First-principles data

beta-SrSi2 [I41/amd], (110) surface, 6.3 Å film by DFT (PBE) -> avg. NN distance rNN 2.618 angstrom, film thickness measured between the outermost atomic centers 4.787 angstrom, shortest interatomic distance 2.318 angstrom
TaNbC2 [P3], neutral tantalum-site vacancy (V_{Ta}) (site 2 of 3), supercell of 36 atoms by DFT (r2SCAN) -> density of states within about 0.4 eV of the Fermi energy 0.297 states/eV per atom
GaAl2As3 [Cm], neutral arsenic-site vacancy (V_{As}) (site 1 of 6), 36-atom cell, chemical potentials of the pure elements by DFT (PBEsol) -> E_form 3.68 eV
Ti2N2FBr [Pmm2], isolated sheet, 2 layers thick by DFT (PBEsol) (remark: doubtful) -> electron affinity χ 6.34 eV
B2 CoAl by DFT (PBEsol) -> cell volume per atom 11.2 A^3/atom
Mo4S3Se4Te [Pm], neutral selenium-site vacancy (V_{Se}) (site 1 of 4), 24-atom cell, chemical potentials of the pure elements by DFT-LDA (remark: doubtful: it includes the strain energy of another functional's geometry) -> E_form 2.97 eV
ScTaO4 [I41md], tungsten on the tantalum site (W_{Ta}), 1 in every 6 substituted by DFT (PBEsol) -> total spin moment ms of the cell 1 μ_B
Li2NbBiO6 [R-3] by DFT (PBEsol) -> enthalpy of formation -1.97 eV per atom
hcp Ag [P63/mmc], (0001) surface, 14.4 Å film by DFT (PBE) -> density of states within about 0.2 eV of the Fermi energy 0.304 states/eV per atom
IrO2(001) surface [P42/mnm], slab thickness = 6.4 Å by rVV10 (remark: doubtful: it includes the strain energy of another functional's geometry) -> surface energy 2.52 J m-2
δ′-Ti2N [I41/amd], neutral interstitial hydrogen atom (H_{i}), 30-atom host supercell, Ti-rich regime by DFT (PBE) -> E_form -0.58 eV
Pb3CdTe4(100) surface [C2/m], slab thickness = 14.6 Å by DFT (r2SCAN) -> valence band maximum below the vacuum level 4.28 eV
NaPt3B [P6/mmm], Pd substituting for Pt, 1 in 18 by DFT (PBEsol) -> substitutional energy 0.16 eV
monoclinic CoGe(100) surface, slab thickness = 5.7 Å by DFT (PBEsol) -> work function Φ 4.53 eV
ZrN [P63/mmc], neutral H interstitial, 36-atom cell by DFT (PBE) -> maximum host-atom displacement 0.046 angstrom
HfSnS2Te2, sheet by DFT (PBEsol) -> density of states within about 0.4 eV of the Fermi energy 0.225 states/eV per atom